Computed values

HSE06 ΔSCF on r2SCAN geometries predicts that the O atom (of those within 4 Å) whose 1s level changes most at an O vacancy (charge +2) in amorphous In-Ga-Zn oxide (In:Ga:Zn = 1:2:1) (remark: not checked against measurements; a learned potential made the glass; without the cell's charged background, about 0.2 eV higher per unit of positive charge; some sites include a lasting rearrangement of the glass) has an O 1s core-level shift (CLS) averaged over 16 sites and referenced to the mean O binding energy in the defect-free film of 0.36 eV, a ΔBE(O 1s) relative to the O mean in the defect-free film (min of 16 sites) of -0.51 eV and a XPS binding-energy shift of O 1s from the oxygen average in the defect-free film (highest value among 16 sites) of 0.99 eV.
PBEsol ΔSCF on r2SCAN+rVV10 geometries predicts that an O atom (in ClMoO2; bonded to Mo, and to Ti of the surface) of the adsorbed product of the step MoO2Cl2 → MoO2Cl* + Cl* on clean rutile TiO2(110) (coverage 0.87 per nm²) (remark: not checked against measurements; the product may have lower forms) has a ΔBE(O 1s) vs. O bonded to Mo in MoO2Cl2(g) of -2.15 eV.
r2SCAN ΔSCF predicts that an O atom (neighbours Ga at 1.85 Å (which has 5 O), Ga at 1.89 Å (5 O), Zn at 1.92 Å (5 O); 3.03 Å from the defect) at an O vacancy holding two H (charge 0; as two H on metals; the missing O was bonded to 1 Ga and 2 Zn; nearest metals Zn at 1.5 Å, Zn at 2.7 Å, Zn at 2.8 Å, Zn at 3.5 Å and Ga at 3.5 Å) in amorphous InGaZnO4 (remark: not checked against measurements; a learned potential made the glass; the structure isn't a minimum in HSE06; includes a lasting rearrangement of the glass) has a core-electron binding energy shift ΔCEBE of O 1s from the O mean in the defect-free film of -0.29 eV.
r2SCAN ΔSCF gives W on Zr's site in monoclinic ZrO2 [P21/c] (charge +2, atom: O with 1 W at 1.87 Å and 2 Zr at 2.23 to 2.29 Å, 1.9 Å from the defect) (remark: such values missed their lab check) an O 1s BE shift referenced to the same crystallographic site in the pristine host of 1.31 eV, an O 1s BE shift referenced to the mean over O sites in the pristine host of 1.09 eV, an initial-state component of the oxygen 1s XPS chemical shift, referenced to the same crystallographic site in the defect-free host of 1.60 eV and a core-hole screening component of the oxygen 1s XPS chemical shift vs. the same crystallographic site in the defect-free crystal of -0.29 eV.
r2SCAN ΔSCF predicts that a hydroxyl's O at interstitial H (charge +1) in amorphous mixed oxide of indium, gallium and zinc in the atomic proportions 2:1:2 (remark: a learned potential made the glass; without the cell's charged background, about 0.2 eV higher per unit of positive charge; some sites aren't minima in HSE06; some sites include a lasting rearrangement of the glass) has an O 1s core-level shift (CLS) averaged over 14 sites and referenced to the mean O binding energy in the defect-free film of 1.43 eV, a ΔBE(O 1s) relative to the O mean in the defect-free film (min of 14 sites) of 0.78 eV, a XPS binding-energy shift of O 1s from the oxygen average in the defect-free film (highest value among 14 sites) of 2.43 eV, a chemical shift of the O 1s binding energy with respect to its average in the defect-free film, averaged over the 3 O atoms bound to 2 In and 1 Zn of 1.08 eV and a chemical shift of the O 1s binding energy with respect to its average in the defect-free film, averaged over the 3 O atoms bound to 1 In and 1 Zn of 1.19 eV.
r2SCAN ΔSCF gives the Sn-N pair (Sn(Hf)–N(i)) in monoclinic hafnium oxide (charge -3, on the O site with 3 Hf at 2.04 to 2.14 Å, atom: O with 2 Hf at 2.03 Å, 1 Sn at 2.04 Å, 1 O at 2.41 Å and 1 N at 2.45 Å, 2.0 Å from the defect) (remark: such values missed their lab check) an O 1s BE shift referenced to the same crystallographic site in the pristine host of -0.79 eV, an O 1s BE shift referenced to the mean over O sites in the pristine host of -1.03 eV, an initial-state component of the oxygen 1s XPS chemical shift, referenced to the same crystallographic site in the defect-free host of -0.73 eV and a core-hole screening component of the oxygen 1s XPS chemical shift vs. the same crystallographic site in the defect-free crystal of -0.06 eV.
HSE06 ΔSCF on r2SCAN geometries gives an O atom (neighbours Ga at 1.88 Å (which has 5 O), Zn at 1.93 Å (4 O), In at 2.06 Å (5 O)) in amorphous mixed oxide of indium, gallium and zinc in the atomic proportions 1:1:4 (defect-free, quenched sample 1) (remark: not checked against measurements; a learned potential made the glass) a core-electron binding energy shift ΔCEBE of O 1s from the O mean in the defect-free film of -0.25 eV.
PBEsol ΔSCF on r2SCAN geometries gives an O atom (bonded to 3 Ta at 1.98 to 2.18 Å; 4.8 Å into the amorphous Ta2O5 from the electrode's outer plane) in a stack of amorphous Ta2O5 between TiN(001) electrodes with 5.2 more O per nm² (remark: atoms' shifts narrowly missed their lab check; one small model of the interface; the shift's zero is unsure by a few tenths of an eV) an O 1s binding energy shift relative to the average in amorphous Ta2O5 at 3 to 5.5 Å from the metal of 0.17 eV, an initial-state shift of the oxygen 1s binding energy from its average in the amorphous Ta2O5 at distances of 3 to 5.5 Å from the metal of 0.25 eV and an O 1s binding-energy shift due to final-state effects (reference: average line in amorphous Ta2O5, 3 to 5.5 Å from the metal) of -0.08 eV.
PBEsol ΔSCF on r2SCAN geometries gives Ti substituting for Si in disilicon dinitride oxide [Cmc21, #36] (charge 0, atom: O with 1 Si at 1.62 Å and 1 Ti at 1.80 Å, 1.8 Å from the defect) (remark: such values missed their lab check) a ΔBE(O 1s) vs. defect-free bulk of -0.84 eV.
LAK ΔSCF on r2SCAN geometries gives an O atom (neighbours Ga at 1.82 Å (which has 4 O), Zn at 1.89 Å (4 O), Zn at 2.03 Å (4 O)) in amorphous mixed oxide of indium, gallium and zinc in the atomic proportions 1:1:2 (defect-free, quenched sample 3) (remark: not checked against measurements; a learned potential made the glass) a core-electron binding energy shift ΔCEBE of O 1s from the O mean in the defect-free film of -0.56 eV.
LAK ΔSCF on r2SCAN geometries predicts that an O atom (neighbours In at 2.08 Å (which has 5 O), In at 2.19 Å (5 O), In at 2.21 Å (5 O), In at 2.27 Å (5 O)) in amorphous mixed oxide of indium, gallium and zinc in the atomic proportions 10:1:1 (defect-free, quenched sample 1) (remark: not checked against measurements; a learned potential made the glass) has a core-electron binding energy shift ΔCEBE of O 1s from the O mean in the defect-free film of 0.16 eV.
r2SCAN ΔSCF predicts that an O atom (neighbours Ga at 1.84 Å (which has 5 O), Zn at 1.87 Å (4 O), Ga at 1.87 Å (5 O); 2.74 Å from the defect) at an O vacancy holding one H (charge +1; as H on metal; the missing O was bonded to 3 Ga; nearest metals Ga at 1.8 Å, Ga at 2.0 Å, Ga at 2.0 Å, Zn at 3.2 Å and Ga at 3.4 Å) in amorphous Ga-Zn oxide (Ga:Zn = 5:1) (remark: not checked against measurements; a learned potential made the glass; includes a lasting rearrangement of the glass; without the cell's charged background, about 0.2 eV higher per unit of positive charge) has a core-electron binding energy shift ΔCEBE of O 1s from the O mean in the defect-free film of -0.77 eV.
r2SCAN ΔSCF predicts that an O atom (neighbours In at 2.08 Å (which has 5 O), In at 2.13 Å (6 O), In at 2.16 Å (5 O); 2.86 Å from the defect) at an O vacancy (charge 0; the missing O was bonded to 2 In and 2 Zn; nearest metals Zn at 1.6 Å, Zn at 1.9 Å, In at 2.1 Å, In at 2.5 Å and Ga at 3.4 Å) in amorphous mixed oxide of indium, gallium and zinc in the atomic proportions 2:1:1 (remark: not checked against measurements; a learned potential made the glass) has a core-electron binding energy shift ΔCEBE of O 1s from the O mean in the defect-free film of -0.17 eV.
PBEsol ΔSCF on r2SCAN geometries predicts that an O atom (bonded to 2 Zr at 2.02 to 2.04 Å and 1 W at 2.17 Å; 2.7 Å from the defect's centre; 2.1 Å into the orthorhombic Hf0.5Zr0.5O2 from the electrode's outer plane that the polarization points towards) at Cl on O's site (1.5 Å into the orthorhombic Hf0.5Zr0.5O2 from the electrode's outer plane that the polarization points towards) in a stack of o-phase Hf0.5Zr0.5O2 with W(001) top and bottom electrodes and 6.0 added O per nm² (remark: atoms' shifts narrowly missed their lab check; one small model of the interface; the stack has a lower, rebuilt form; includes a wider rearrangement of the stack; the shift's zero is unsure by a few tenths of an eV) has a core-level O 1s binding-energy shift (relative to the mean line 3 to 5.5 Å from the metal in the orthorhombic Hf0.5Zr0.5O2 without the defect) of -0.29 eV, an initial-state part of the O 1s shift (relative to the mean line 3 to 5.5 Å from the metal in the orthorhombic Hf0.5Zr0.5O2 without the defect) of 0.16 eV and a final-state (screening) part of the O 1s shift (relative to the mean line 3 to 5.5 Å from the metal in the orthorhombic Hf0.5Zr0.5O2 without the defect) of -0.45 eV.
HSE06 ΔSCF on r2SCAN geometries gives an O atom (neighbours Zn at 2.01 Å (which has 4 O), Zn at 2.03 Å (5 O), In at 2.05 Å (4 O), In at 2.25 Å (4 O); 2.44 Å from the defect) at an O vacancy (charge 0; the missing O was bonded to 4 In; nearest metals In at 1.7 Å, In at 1.8 Å, In at 2.5 Å, Zn at 2.9 Å and In at 2.9 Å) in amorphous indium-zinc oxide (1:2 In:Zn) (remark: not checked against measurements; a learned potential made the glass; includes a lasting rearrangement of the glass) a core-electron binding energy shift ΔCEBE of O 1s from the O mean in the defect-free film of 0.16 eV.
LAK ΔSCF on r2SCAN geometries predicts that an O atom (of a hydroxyl; neighbours Ga at 1.97 Å (which has 5 O), Zn at 2.08 Å (4 O), In at 2.32 Å (3 O); H at 0.987 Å; 0.99 Å from the defect) at interstitial H (charge -1; as a hydroxyl; nearest metals Ga at 2.4 Å, Zn at 2.4 Å, Ga at 2.6 Å, In at 2.8 Å and Zn at 2.9 Å) in amorphous mixed oxide of indium, gallium and zinc in the atomic proportions 2:2:1 (remark: a learned potential made the glass; it may ionize in a larger cell; metals trap two of the electrons, and in HSE06 such forms are almost never as stable as charge +1; without the cell's charged background, about 0.2 eV higher per unit of positive charge) has a core-electron binding energy shift ΔCEBE of O 1s from the O mean in the defect-free film of 1.79 eV.
HSE06 ΔSCF on r2SCAN geometries gives the Ag-vacancy pair (Ag(Zn)–V(O)) in zinc oxide (charge +1, atom: O with 3 Zn at 1.93 to 1.94 Å and 1 Ag at 2.28 Å, 2.3 Å from the defect) (remark: such values missed their lab check) a ΔBE(O 1s) vs. defect-free bulk of -0.26 eV.
r2SCAN ΔSCF on r2SCAN+rVV10 geometries predicts that an O atom (in CH3O2S; bonded to S, and to W of the surface; one of 2 alike) of reacted MeSO3H (split into CH3O2S (on W) and OH (on W)) on clean (110) surface of tungsten (coverage 0.88 per nm²) (remark: not checked against measurements; other products may be lower) has a core-level O 1s binding-energy shift (relative to O bonded to S in gaseous MeSO3H, after adding the adsorbate-free surface's work function) of -2.20 eV, an initial-state part of the O 1s shift (relative to O bonded to S in gaseous MeSO3H, after adding the adsorbate-free surface's work function) of 1.35 eV and a final-state (screening) part of the O 1s shift (relative to O bonded to S in gaseous MeSO3H, after adding the adsorbate-free surface's work function) of -3.55 eV.
LAK ΔSCF on r2SCAN geometries predicts that an O atom (of a hydroxyl; neighbours Zn at 2.23 Å (which has 4 O), Zn at 2.28 Å (5 O), In at 2.35 Å (6 O), In at 2.44 Å (6 O); H at 0.974 Å; 0.97 Å from the defect) at interstitial H (charge -1; as a hydroxyl; nearest metals Zn at 2.5 Å, Zn at 2.6 Å, In at 2.7 Å, In at 2.9 Å and Zn at 2.9 Å) in amorphous mixed oxide of indium, gallium and zinc in the atomic proportions 2:1:3 (remark: a learned potential made the glass; it may ionize in a larger cell; metals trap two of the electrons, and in HSE06 such forms are almost never as stable as charge +1; without the cell's charged background, about 0.2 eV higher per unit of positive charge) has a core-electron binding energy shift ΔCEBE of O 1s from the O mean in the defect-free film of 1.37 eV.
HSE06 ΔSCF on r2SCAN geometries gives an O atom (neighbours Ga at 1.90 Å (which has 4 O), Zn at 1.96 Å (3 O), Zn at 2.08 Å (4 O), In at 2.26 Å (5 O); 2.98 Å from the defect) at an O vacancy (charge +2; the missing O was bonded to 1 In and 2 Zn; nearest metals Zn at 2.2 Å, In at 2.6 Å, Zn at 2.9 Å, Zn at 3.2 Å and In at 3.2 Å) in amorphous mixed oxide of indium, gallium and zinc in the atomic proportions 3:1:2 (remark: not checked against measurements; a learned potential made the glass; without the cell's charged background, about 0.2 eV higher per unit of positive charge) a core-electron binding energy shift ΔCEBE of O 1s from the O mean in the defect-free film of 1.27 eV.
HSE06 ΔSCF on r2SCAN geometries gives an O atom (neighbours Zn at 1.97 Å (which has 4 O), Zn at 2.00 Å (4 O), In at 2.08 Å (5 O), In at 2.37 Å (5 O); 2.54 Å from the defect) at an O vacancy holding two H (charge 0; as two H on metals; the missing O was bonded to 3 In and 1 Zn; nearest metals In at 2.1 Å, Zn at 2.1 Å, In at 2.2 Å, In at 2.6 Å and Zn at 2.9 Å) in amorphous In-Zn oxide (In:Zn = 1:3) (remark: not checked against measurements; a learned potential made the glass) a core-electron binding energy shift ΔCEBE of O 1s from the O mean in the defect-free film of 0.04 eV.
HSE06 ΔSCF on r2SCAN+rVV10 geometries gives an O atom (in ClMoO2; bonded to Mo; one of 2 alike) of the adsorbed product of the step N-H* + MoO2Cl2 → N-MoO2Cl* + HCl on (NH2 + H)/Si(100)-(2×1) (one pair per dimer, all NH2 on one side of the row) (coverage 0.85 per nm²) (remark: not checked against measurements; the product may have lower forms; less sure, as electrons probably drifted into a level that the hole pulls down) a ΔBE(O 1s) vs. O bonded to Mo in MoO2Cl2(g) of -3.34 eV.
LAK ΔSCF on r2SCAN geometries predicts that an added O atom (bonded to 5 Ti at 2.05 to 2.26 Å; in the electrode's outer plane) at O on N's site (in the electrode's outer plane) in a stack of amorphous HfO2 between TiN(001) electrodes (remark: atoms' shifts narrowly missed their lab check; one small model of the interface; the stack has a lower, rebuilt form; the shift's zero is unsure by a few tenths of an eV) has an O 1s binding energy minus its average over sites 3 to 5.5 Å from the metal in amorphous HfO2 without the defect of -0.72 eV.
r2SCAN ΔSCF predicts that an O atom (neighbours In at 2.11 Å (which has 5 O), In at 2.16 Å (5 O), In at 2.25 Å (5 O), In at 2.37 Å (5 O); 2.83 Å from the defect) at an O vacancy holding one H (charge +1; as H on metal; the missing O was bonded to 4 In; nearest metals In at 2.1 Å, In at 2.2 Å, In at 2.3 Å, In at 3.0 Å and Ga at 3.3 Å) in amorphous indium-gallium oxide (3:1 In:Ga) (remark: not checked against measurements; a learned potential made the glass; without the cell's charged background, about 0.2 eV higher per unit of positive charge) has a core-electron binding energy shift ΔCEBE of O 1s from the O mean in the defect-free film of 0.03 eV.
r2SCAN ΔSCF on r2SCAN+rVV10 geometries gives an O atom (bonded to O and Al of the surface) of adsorbed atomic O on bare amorphous Al2O3 (coverage 0.90 per nm²) (remark: not checked against measurements; one small patch, and a learned potential made the glass; less sure, as electrons probably drifted into a level that the hole pulls down) an O 1s chemical shift referenced to the oxygen atom bonded to 2 H in the free H2O molecule of -2.59 eV and a core-hole screening part of the O 1s CLS relative to O coordinated to 2 H in an isolated H2O molecule of -3.04 eV.
PBEsol ΔSCF on r2SCAN+rVV10 geometries predicts that an O atom (in C12H29HfO4; bonded to C and Hf; one of 3 alike) of reacted Hf(OiPr)4 (turned into C12H29HfO4 (with H from the slab, on O)) on α-cristobalite SiO2(101) slab with single (Q3) silanols at a coverage of 4.9 nm⁻² (coverage 0.61 per nm²) (remark: not checked against measurements; other products may be lower) has a core-level O 1s binding-energy shift (relative to O bonded to C and Hf in gaseous Hf(OiPr)4) of -0.37 eV.
r2SCAN ΔSCF gives Sb on Ga's site in beta-Ga2O3 [C2/m] (charge +2, on the Ga site with 6 O at 1.94 to 2.07 Å, atom: O with 2 Ga at 1.89 to 2.03 Å and 1 Sb at 1.97 Å, 2.0 Å from the defect) (remark: such values missed their lab check) an O 1s BE shift referenced to the same crystallographic site in the pristine host of 1.57 eV, an O 1s BE shift referenced to the mean over O sites in the pristine host of 1.35 eV, an initial-state component of the oxygen 1s XPS chemical shift, referenced to the same crystallographic site in the defect-free host of 1.67 eV and a core-hole screening component of the oxygen 1s XPS chemical shift vs. the same crystallographic site in the defect-free crystal of -0.10 eV.
PBEsol ΔSCF on r2SCAN geometries predicts that an O-site vacancy in zircon-type ZrSiO4 (charge +2, atom: O with 2 Si at 1.65 to 1.75 Å and 1 Zr at 2.33 Å, 4.2 Å from the defect) (remark: such values missed their lab check) has a ΔBE(O 1s) vs. defect-free bulk of 1.68 eV.
r2SCAN ΔSCF on HSE06 geometries gives an O atom (bonded to 3 Al at 1.76 to 1.87 Å; 1.9 Å from the defect's centre; 3.9 Å into the amorphous Al2O3 from the interface at the Ga face (0001) of GaN) at an O vacancy (charge 0; 2.7 Å into the amorphous Al2O3 from the interface at the Ga face (0001) of GaN) in a stack of Al2O3 layer on the (0001) surface of GaN (remark: atoms' shifts narrowly missed their lab check; one small model of the interface; the glass has partly ordered) an O 1s binding energy shift with respect to the same atom without the defect of 0.91 eV.
PBEsol ΔSCF on HSE06 geometries gives an O atom (bonded to 1 H at 0.96 Å and 1 Si at 1.61 Å with an angle of 120°; 5.4 Å into the amorphous SiO2 from the interface) in a stack of SiO2 on Si(001) under 1.5% biaxial compression (remark: atoms' shifts narrowly missed their lab check; one small model of the interface) a ΔBE(O 1s) vs. the amorphous SiO2 interior mean of -0.19 eV, an initial-state O 1s core-level shift with respect to the average line position inside the a-SiO2 of -0.51 eV and an electronic relaxation contribution to the O 1s BE shift from the average over interior oxygen atoms of the amorphous SiO2 of 0.32 eV.
PBEsol ΔSCF on HSE06 geometries gives an O atom (bonded to 1 H at 0.98 Å and 2 Si at 1.77 to 1.78 Å; bonded to the added H; 5.8 Å into the amorphous SiO2 from the interface) at interstitial H (charge +1; 5.7 Å into the amorphous SiO2 from the interface) in a stack of amorphous HfO2/amorphous SiO2 heterostructure (remark: atoms' shifts narrowly missed their lab check; one small model of the interface; includes this model's interface dipole) an O 1s CLS vs. mean BE inside defect-free a-HfO2 of 5.10 eV, a ΔE_init(O 1s) relative to the mean binding energy inside defect-free a-HfO2 of 3.43 eV and a core-hole screening part of the oxygen 1s XPS peak shift from the mean position inside the defect-free amorphous HfO2 layer of 1.67 eV.
HSE06 ΔSCF on HSE06+D3(BJ) geometries gives an O atom (bonded to 3 Hf at 1.98 to 2.23 Å; 1.4 Å from the defect's centre; 4.5 Å into the amorphous HfO2 from the interface) at interstitial H (charge +1; 3.7 Å into the amorphous HfO2 from the interface) in a stack of amorphous HfO2 on monolayer MoS2 (remark: atoms' shifts narrowly missed their lab check; one small model of the interface) an O 1s CLS vs. mean BE inside defect-free a-HfO2 of 0.50 eV.